Simulation summary

With DFT (PBEsol), we obtain for V6NiGa (space group Pm-3) a magnetization M of 0.14 μB per atom.
With DFT (PBEsol), we obtain for V3Cr2C2N3 (space group R3m) a magnetization M of 0.37 μB per atom.
With DFT (PBEsol), we obtain for DyFe3B2 (space group P6/mmm) (+6.75% shear strain between [11-20] and [0001]) (remark: doubtful: a reported test of magnetic order or of stability may not show what is said of it) a magnetization M of 1.21 μB per atom.
With r2SCAN meta-GGA, we obtain for Pr2Hf2O5S2 (space group I4/mmm) a magnetization M of 0.36 μB per atom.
With AM05+SOC, we obtain for γ′-Co4N a magnetization M of 1.23 μB per atom.
With HSE06 hybrid DFT, we obtain for Co5Ni (space group Cmmm) a magnetization M of 1.70 μB per atom.
With HSE06 hybrid DFT, we obtain for FeNi7B4 (space group Cmm2) a magnetization M of 0.39 μB per atom.
With r2SCAN-L, we obtain for Pt7Co (space group I4/mmm) (remark: not the ground state) a magnetization M of 0.00 μB per atom.
Calculations on Hf2Co3NiSi4 (space group P-4m2) with DFT-LDA yield a magnetization M of 0.00 μB per atom.
With DFT-LDA, we obtain for WFeIr2 (space group P4/mmm) (in the NbFeIr2 lattice) a magnetization M of 0.00 μB per atom.
Calculations on Ca2VO4 (space group I4/mmm) with optB86b-vdW yield a magnetization M of 0.11 μB per atom.
Calculations on MnCoSn2 (space group P6/mmm) (spins 120° order) with DFT (PBEsol) yield a magnetization M of 0.00 μB per atom.
With r2SCAN meta-GGA, we obtain for ScVTa2O8 (space group P2) (+1.5% (001) biaxial strain) a magnetization M of 0.17 μB per atom.
Calculations on NaAgMnTe2 (space group Cm) with DFT (PBEsol) yield a magnetization M of 0.00 μB per atom.
Calculations on BaMnOsO6 (space group P312) (-3% (0001) biaxial strain) with PBEsol+U yield a magnetization M of 0.56 μB per atom.
With DFT (PBEsol), we obtain for Cr2AgS4 (space group Fd-3m) (moments at tetrahedral angles) a magnetization M of 0.00 μB per atom.
With HSE06 hybrid DFT, we obtain for Co4P6N12O (space group I-43m) (remark: not the ground state) a magnetization M of 0.52 μB per atom.
Calculations on Mg3WNi12 (space group P4/mmm) with DFT (PBEsol) yield a magnetization M of 0.16 μB per atom.
Calculations on Ti3Rh6Fe2Ir (space group C2/m) with HSE06 hybrid DFT (remark: doubtful: the cell isn't fully relaxed) yield a magnetization M of 0.77 μB per atom.
Calculations on Co5Al4Pb (space group P4/mmm) with HISS yield a magnetization M of 0.75 μB per atom.
Calculations on TiN (space group P-6m2) with SCAN+rVV10 yield a magnetization M of 0.38 μB per atom.
With PBEsol+U, we obtain for MnBi2O6 (space group P-31m) (in the MgBi2O6 lattice) a magnetization M of 0.38 μB per atom.
With WC, we obtain for HfCr4Al3 (space group P4/mmm) a magnetization M of 1.20 μB per atom.
Calculations on MnGa2SbO8 (space group Cmmm) (at 10 GPa) with r2SCAN meta-GGA yield a magnetization M of 0.17 μB per atom.